First-principles data

Calculations on the Si primary knock-on atom (PKA) in Si [Fd-3m, #227] (bonded to 4 Si, 144-atom cell at 0 K, kicked along [-1 -0.48 0.9], 16° from pointing at a bonded neighbour, on a line that passes 0.7 Å from the Si atom 2.3 Å ahead, one trajectory after a recoil of 14.3 eV) with PBEsol on r2SCAN geometries (remark: not checked against measurements) yield a highest potential energy of any trajectory frame, referenced to the ideal crystal of 10.39 eV.
Calculations on monoclinic ZrO2 (P21/c) alloyed with Al and V at 6.25% and 6.25% of the metal sites, respectively (stress-free, one quasi-random Zr28Al2V2O64 cell) with r2SCAN+rVV10 (remark: not checked against measurements) yield a shortest cell edge in the pseudocubic setting of 5.106 Å, an intermediate pseudocubic lattice parameter of 5.130 Å and a length of the longest pseudocubic cell edge of 5.344 Å.
With r2SCAN + harmonic transition-state theory, we obtain for an N vacancy near the interface of amorphous Al2O3 on amorphous Si3N4 (0.3 Å into the amorphous Si3N4 from interface 1, total charge +2, reaction: H in the N vacancy → the vacancy + H on a nearby anion) (remark: one path at one site in one model; only H's modes are counted; no tunnelling; not checked against measurements) a hydrogen-to-deuterium isotope effect on the forward reaction rate at 125 °C of 2.3, a hydrogen-to-deuterium isotope effect on the forward reaction rate at 400 °C of 1.8, a kH/kD for the reverse reaction at 125 °C of 4.0 and a kH/kD for the reverse reaction at 400 °C of 2.4.
Calculations on single Fe atom on suspended graphene with a hexavacancy (one C6 ring missing) whose 6 rim atoms are each saturated with one H with rev-vdW-DF2 on r2SCAN+rVV10 geometries (remark: the same calculation in r2SCAN+rVV10 missed its lab check) yield an E_ads at the most favorable site, referenced to the isolated atom, positive for binding of 0.98 eV and a lowest-energy-site energy with respect to an adatom on the pristine monolayer of -0.43 eV.
Calculations on an isolated 0.27 nm thick (110) slab of Rh [Fm-3m, #225] (2 atomic layers, 300 K, current along [1-10]) with PBEsol on rescaled r2SCAN geometries (remark: not checked against measurements) yield a ballistic conductance per unit width of 7.03 G₀/nm, a Sharvin conductance per unit area of 2.04 ×10¹⁵ S/m², an area-normalized ballistic conductance relative to bulk of 0.876 and a (σ/τ)/(σ/τ)_bulk at equal constant τ of 0.842.
Calculations on the gas-phase reaction Rh(acac)(C2H4)2 → Rh(acac)(C2H4) + C2H4 (acac: acetylacetonato) with a collision-limit estimate on ωB97M(2)//PBE0-D3(BJ) (remark: not checked against measurements) yield a log10 of an upper bound on the high-pressure rate constant in s⁻¹ at 200 °C of -1.4, a log10 of an upper bound on the high-pressure rate constant in s⁻¹ at 300 °C of 2.2 and a log10 of an upper bound on the high-pressure rate constant in s⁻¹ at 400 °C of 4.7.
With r²SCAN, we obtain for ZrOsGe [P-62m, #189] a unit cell dimension a of 6.728 Å and a lattice parameter c of 3.815 Å.
Calculations on fluorine in an interstitial position neighboring aluminum on the gallium site in InGaZnO4 [P2/m, #10] (Ga and Zn ordered in rows, charge 0, spin 1/2, about C1 symmetry, nucleus: O with 1 Ga at 1.87 Å and 2 Zn at 1.99 to 2.01 Å, 2.34 Å from the atom with the most spin) with HSE06 yield an a_iso(¹⁷O) of -52.0 MHz, an A_dip(¹⁷O) (A∥ = A_iso + 2A_dip) of -37.9 MHz, a CQ(¹⁷O) of 3.58 MHz, a ηQ of 0.60, a net spin within the atom's Voronoi cell of 0.223 electrons and a s contribution to the site's PAW-sphere spin magnetisation of 0.008 electrons.
Calculations on the gas-phase reaction CH3CHCHN(CH3)CH3 → CH3CHCHNCH3 + CH3 with ωB97M(2)//PBE0-D3(BJ) yield a reaction enthalpy at 298 K of 282.2 kJ mol⁻¹.
With HSE06 on r2SCAN geometries, we obtain for an In atom (neighbours O at 2.08, 2.16, 2.21, 2.21, 2.26 and 2.32 Å; nearest metal Ga at 3.14 Å; 4.16 Å from the defect) at an O vacancy (charge +1; the missing O was bonded to 2 In and 1 Ga; nearest metals In at 2.1 Å, In at 2.3 Å, Ga at 3.3 Å, In at 3.4 Å and In at 3.6 Å) in amorphous In-Ga oxide (In:Ga = 1:1) (remark: a learned potential made the glass; it may ionize in a larger cell; this form is never the stable one in HSE06) an atomic s spin population ρs in the PAW sphere of 0.006 electrons, a p-projected spin density integrated over the atomic PAW sphere of 0.001 electrons and an atomic d spin population ρd within the PAW radius of 0.000 electrons.
Calculations on the fifth transition state in the aqueous cleavage of the Si-N bond of Si(NH2)3-N(SiH3)2 (a cluster model of silicon nitride) by H3PO4 with H3O⁺ (3 further explicit waters, etchant at 1 mol/L, its parts already together, associative path; at this point: 3 H transfers) with ωB97M-V/SMD//B3LYP-D4 yield a Si-N WBO (bond to leaving group) of 0.56, an intrinsic atomic orbital partial charge on the central silicon atom of 1.71 e and a leaving N atom charge (IAO) of -1.24 e.
Calculations on an O atom (neighbours Ga at 1.92 Å (which has 4 O), Zn at 2.00 Å (4 O), In at 2.14 Å (4 O), Zn at 2.24 Å (5 O); 2.98 Å from the defect) at an O vacancy (charge +1; the missing O was bonded to 3 In and 1 Zn; nearest metals In at 1.9 Å, Zn at 2.2 Å, In at 2.3 Å, In at 2.4 Å and Ga at 3.3 Å) in amorphous mixed oxide of indium, gallium and zinc in the atomic proportions 2:1:1 with LAK on r2SCAN geometries (remark: not checked against measurements; a learned potential made the glass; this form is never the stable one in HSE06) yield an oxygen-17 isotropic hyperfine coupling (HFC) of -50.7 MHz, a smallest-magnitude principal value of the ¹⁷O hyperfine tensor of -36.5 MHz, an intermediate-magnitude principal value of the ¹⁷O hyperfine tensor of -36.6 MHz and a ¹⁷O hyperfine principal value (largest in magnitude) of -79.2 MHz.